Calculated properties

Q: What does r2SCAN meta-GGA give for lutetium nickel silicide (LuNi$_2$Si$_2$) (I4/mmm, tetragonal) (-3% biaxial strain in the (001) plane)?
A: The density of states within about 0.2 eV of the Fermi energy is 0.687 states/eV per atom, the total energy per atom referenced to zero strain is 18.66 meV per atom and the avg. in-plane stress (+ = tension) is -6.750 GPa.

Q: What does GGA-PBEsol give for PdNiIn$_3$ intermetallic (P3m1, trigonal) (+0.75% uniaxial strain along [0001])?
A: The density of states within about 0.2 eV of the Fermi energy is 0.304 states/eV per atom and the σ (uniaxial, tension positive) is 1.299 GPa.

Task: estimate the GGA-PBE result for cubic perovskite SrNbO3 (Pm-3m) (remark: doubtful).
Answer: density of states within about 0.2 eV of the Fermi energy 0.253 states/eV per atom

Q: What does GGA-PBE give for sodium fluoride (Na$_2$F) (P$\bar{3}$m1, trigonal)?
A: The density of states within about 0.2 eV of the Fermi energy is 0.159 states/eV per atom and the Fermi velocity averaged over the Fermi surface is 8.220 10⁵ m/s.

Task: estimate the GGA-PBEsol result for B2 ScAl (-0.5% biaxial strain in the (001) plane).
Answer: density of states within about 0.2 eV of the Fermi energy 0.407 states/eV per atom, Fermi velocity averaged over the Fermi surface 4.497 10⁵ m/s, total energy per atom referenced to zero strain 0.182 meV per atom and avg. in-plane stress (+ = tension) -0.297 GPa

Task: estimate the DFT-LDA result for Pd2Ni2SiGe3 (Pm).
Answer: density of states within about 0.2 eV of the Fermi energy 0.305 states/eV per atom

Task: estimate the GGA-PBEsol result for titanium vanadium nitride (Ti$_3$V$_2$N$_5$) (Immm, orthorhombic) (-0.5% uniaxial strain along [100]).
Answer: density of states within about 0.2 eV of the Fermi energy 0.610 states/eV per atom, total energy per atom referenced to zero strain 0.312 meV per atom and σ (uniaxial, tension positive) -2.131 GPa

Task: estimate the LAK result for vanadium selenide (V$_2$Se$_5$) (I4/mmm, tetragonal) (at 3 GPa).
Answer: density of states within about 0.2 eV of the Fermi energy 0.637 states/eV per atom

Q: What does AM05 give for Mg3N (P6322)?
A: The density of states within about 0.2 eV of the Fermi energy is 0.426 states/eV per atom.

Q: What does LAK give for ordered TiSi$_{0.75}$Ge$_{0.25}$ (P2/m, monoclinic) (at 10 GPa)?
A: The density of states within about 0.2 eV of the Fermi energy is 0.500 states/eV per atom.

Task: estimate the r2SCAN meta-GGA result for Cr$_4$CN$_3$ (Pm$\bar{3}$m, cubic) (at 7.5 GPa).
Answer: density of states within about 0.2 eV of the Fermi energy 0.510 states/eV per atom, spin polarization near the Fermi level 76.19 % and maximum atom-resolved spin moment 2.419 Bohr magnetons

Q: What does DFT-LDA give for TaNbRu2 (I4/mmm) (at 7.5 GPa)?
A: The density of states within about 0.2 eV of the Fermi energy is 1.072 states/eV per atom and the Fermi velocity averaged over the Fermi surface is 4.201 10⁵ m/s.